First-principles data

PET-OMat-S (machine-learned potential) run on ordered Al₀.₅Ga₀.₅P (space group P4̄m2), -2% biaxial strain in the (001) plane finished: energy relative to the unstrained cell = 6.985 meV/atom, mean in-plane stress, positive in tension = -2.725 GPa
GGA-PBE run on rhombohedral cesium germanium chloride, +0.75% biaxial strain in the (0001) plane finished: energy relative to the unstrained cell = 0.086 meV/atom, mean in-plane stress, positive in tension = 0.112 GPa
GGA-PBEsol run on Ga2AlSb3 (space group I-4m2), -1% biaxial strain in the (001) plane finished: energy relative to the unstrained cell = 1.594 meV/atom, mean in-plane stress, positive in tension = -0.861 GPa
GGA-PBEsol run on sodium yttrium copper sulfide NaY₂CuS₄ (space group Cmcm), +1.5% uniaxial strain along [001], other dimensions held finished: energy relative to the unstrained cell = 1.567 meV/atom, uniaxial stress, positive in tension = 1.586 GPa
PET-OMat-S (machine-learned potential) run on Si₂GeN₄ (space group P2₁/m), +1% uniaxial strain along [100] finished: energy relative to the unstrained cell = 0.872 meV/atom, uniaxial stress, positive in tension = 2.526 GPa
GGA-PBEsol run on ordered Sn₀.₅Si₀.₅Se₂ (space group C2), +0.5% biaxial strain in the (001) plane finished: energy relative to the unstrained cell = 0.191 meV/atom, mean in-plane stress, positive in tension = 0.225 GPa
rev-vdW-DF2 run on Ge₂As₂Te₅ (space group P3̄m1), -1% biaxial strain in the (0001) plane finished: energy relative to the unstrained cell = 1.510 meV/atom, mean in-plane stress, positive in tension = -0.906 GPa
CHGNet 0.3.0 (machine-learned potential) run on Sn₄Ge₃C (space group P4̄3m), +2.4% uniaxial strain along [111], other dimensions held finished: energy relative to the unstrained cell = 2.717 meV/atom, uniaxial stress, positive in tension = 1.397 GPa
GGA-PBE run on ZrGe₃O₈ (space group C222), -1% biaxial strain in the (100) plane finished: energy relative to the unstrained cell = 1.613 meV/atom, mean in-plane stress, positive in tension = -2.161 GPa
GGA-PBE run on copper zinc scandium selenide CuZn₂ScSe₄ (space group I4̄2m), -2% biaxial strain in the (001) plane finished: energy relative to the unstrained cell = 3.806 meV/atom
SevenNet-l3i5 (machine-learned potential) run on iron scandium indium sulfide Fe₂ScIn₃S₈ (space group R3̄m), +0.75% biaxial strain in the (0001) plane finished: energy relative to the unstrained cell = 0.749 meV/atom, mean in-plane stress, positive in tension = 0.747 GPa
BLYP+D3(BJ) run on ordered K₀.₅Na₀.₅H (space group P4/mmm), +1.5% shear strain between [110] and [001] finished: energy relative to the unstrained cell = 0.176 meV/atom, shear stress = 0.221 GPa
GGA-PBE run on wurtzite cadmium oxide (space group P6₃mc), -2% biaxial strain in the (11-20) plane finished: energy relative to the unstrained cell = 3.121 meV/atom, mean in-plane stress, positive in tension = -1.382 GPa
LDA run on GeSi3 (space group R3m), +1.5% biaxial strain in the (0001) plane finished: energy relative to the unstrained cell = 5.974 meV/atom, mean in-plane stress, positive in tension = 3.104 GPa
GGA-PBE run on Cd₂AsCl (space group P3m1), +2% uniaxial strain along [0001] finished: energy relative to the unstrained cell = 0.656 meV/atom, uniaxial stress, positive in tension = 0.332 GPa
PET-OMat-S (machine-learned potential) run on chromium molybdenum nitride CrMoN₂ (space group Pmm2), +2% biaxial strain in the (001) plane finished: energy relative to the unstrained cell = 15.23 meV/atom, mean in-plane stress, positive in tension = 12.77 GPa